HSE gives Cd₆Se₄TeS (space group C222, #21) (remark: doubtful: it includes the strain energy of another functional's geometry) a mixing energy relative to Cd₃Se₂Te and Cd₃Se₂S in the I4̄m2 structure of 2.058 meV/atom.